Computed values

r²SCAN ΔSCF on r²SCAN+rVV10 geometries run on clean C54-TiSi₂(001), surface Si atom (bonded to Si and 3 Ti, and to C of the adsorbate; 0.1 Å above the adsorbate-free surface's top heavy atom) beside intact adsorbed W(CO)6, 0.64 nm⁻² coverage (remark: its lab check passed, but had no case like this; the thin slab distorts; the surface is metastable, as it has a lower form; at best metastable, as a reacted form is lower) finished: Si 2p3/2 binding energy (referenced to the Fermi level, calibrated to one measured line) = 99.34 eV, ΔBE(Si 2p3/2) vs. the substrate peak = 0.37 eV, Si 2p3/2 XPS shift due to initial-state effects, measured from the substrate's own peak = 0.36 eV, relaxation contribution to the Si 2p3/2 chemical shift with respect to the substrate peak = 0.01 eV
r²SCAN ΔSCF on r²SCAN+rVV10 geometries run on pristine β-Si₃N₄(0001), surface Si atom (bonded to 3 N, and to Cl of the adsorbate; 0.3 Å below the adsorbate-free surface's top heavy atom; one of 3 alike) beside intact adsorbed ZrCl4, 0.67 nm⁻² coverage (remark: its lab check passed, but had no case like this; the surface is metastable, as it has a lower form) finished: Si 2p3/2 XPS peak position on a binding-energy scale zeroed at the adsorbate-free surface's vacuum level and calibrated with one measured line = 107.57 eV, ΔBE(Si 2p3/2) vs. the substrate peak = 0.77 eV, Si 2p3/2 XPS shift due to initial-state effects, measured from the substrate's own peak = 0.82 eV, relaxation contribution to the Si 2p3/2 chemical shift with respect to the substrate peak = -0.05 eV
RPBE ΔSCF on r²SCAN+rVV10 geometries run on pristine NiSi(010) in the Pnma setting with b as the smallest lattice parameter, surface Si atom (bonded to 4 Ni and Si, and to Si of the adsorbate; 0.1 Å above the adsorbate-free surface's top heavy atom) beside reacted SiH2Cl2 (split into ClH2Si (on Ni and Si) and Cl (on Si)), 0.89 nm⁻² coverage (remark: its lab check passed, but had no case like this; the thin slab distorts; the surface is metastable, as it has a lower form; other products may be lower) finished: Si 2p3/2 binding energy (referenced to the Fermi level, calibrated to one measured line) = 99.26 eV, ΔBE(Si 2p3/2) vs. the substrate peak = -0.42 eV
PBEsol ΔSCF on r²SCAN+rVV10 geometries run on unpassivated silicon (100) in the p(2×2) tilted-dimer structure, surface Si atom (bonded to 3 Si, and to N of the adsorbate; 0.3 Å below the adsorbate-free surface's top heavy atom; one of 2 alike) beside intact adsorbed Al(NMe2)3, 0.85 nm⁻² coverage (remark: its lab check passed, but had no case like this) finished: Si 2p3/2 XPS peak position on a binding-energy scale zeroed at the adsorbate-free surface's vacuum level and calibrated with one measured line = 104.87 eV, ΔBE(Si 2p3/2) vs. the substrate peak = 0.53 eV